First-principles data

- SiC (space group P63mc), recoiling C atom, 4H polytype, on one of the polytype's inequivalent sites, bonded to 4 Si, 192-atom cell at 0 K, kicked about 3° off [11-20], 36° from pointing at a bonded neighbour, on a line that passes 0.2 Å from the C atom 3.1 Å ahead, one trajectory after a recoil of 20.6 eV: r2SCAN molecular dynamics ΔE_pot at 271.43 fs (relative to the pristine crystal) 13.94 eV
- Si3N4 (silicon nitride), recoiling N atom, β-Si3N4 structure, PKA off the threefold axes with 3 Si neighbors, 182-atom supercell, 0 K, recoil direction ~3° from [10-10] and 74° from the direction to a bonded neighbor, impact parameter 0.2 Å with the N atom 4.2 Å ahead, single trajectory, PKA energy 20.6 eV: r2SCAN molecular dynamics ΔE_pot at 27.27 fs (relative to the pristine crystal) 17.35 eV, ΔE_pot at 40.74 fs (relative to the pristine crystal) 16.40 eV, ΔE_pot at 58.43 fs (relative to the pristine crystal) 16.02 eV, ΔE_pot at 88.77 fs (relative to the pristine crystal) 14.97 eV, ΔE_pot at 130.16 fs (relative to the pristine crystal) 14.26 eV, ΔE_pot at 196.63 fs (relative to the pristine crystal) 13.86 eV
- SiGe (space group No. 216), recoiling Ge atom, 144-atom simulation box at 0 K, one trajectory at recoil energy 20.6 eV, 4 bonded Si neighbours, knock-on along [1 0.08 0.09] at 55° to the direction towards one of them, Si atom 4.4 Å forward along the recoil axis and 1.4 Å off it: RPBE on r2SCAN geometries (remark: not checked against measurements) trajectory maximum of E_pot − E_pot(perfect crystal) 15.26 eV
- Si (silicon) (space group No. 227), recoiling Si atom, 144-atom simulation box at 0 K, one trajectory at recoil energy 11.9 eV, 4 bonded Si neighbours, knock-on along [0.69 1 -0.38] at 54° to the direction towards one of them, Si atom 4.3 Å forward along the recoil axis and 1.2 Å off it: DFT (r2SCAN) (remark: not checked against measurements) trajectory maximum of E_pot − E_pot(perfect crystal) 10.81 eV
- Al2O3 (alumina), recoiling Al atom, corundum-type, single 42.8 eV recoil event in a cell of 190 atoms at 0 K, primary knock-on atom bonded to 6 O, launched ~3° off [11-20] and 29° off the vector to a bonded neighbour, aimed to miss the Al atom 4.8 Å ahead by 0.2 Å: RPBE on r2SCAN geometries (remark: not checked against measurements) trajectory maximum of E_pot − E_pot(perfect crystal) 27.59 eV
- AlN (aluminum nitride) (space group No. 186), recoiling N atom, wurtzite-type, 192-atom supercell at 0 K, one trajectory, recoil atom 4-fold coordinated by Al, launched with 22.6 eV along [0.45 -1 0.55 0.56], 32° from head-on with a bonding partner, Al atom 1.6 Å along the launch line and 1.0 Å off it: r2SCAN molecular dynamics ΔE_pot at 293.5 fs (relative to the pristine crystal) 13.40 eV
- GaAs (space group F-43m), recoiling As atom, bonded to 4 Ga, 144-atom cell at 0 K, kicked about 3° off [-1-1-1], 3° from pointing at a bonded neighbour, on a line that passes 0.1 Å from the Ga atom 2.5 Å ahead, one trajectory after a recoil of 10.9 eV: HSE06 on r2SCAN geometries (remark: not checked against measurements) trajectory maximum of E_pot − E_pot(perfect crystal) 9.18 eV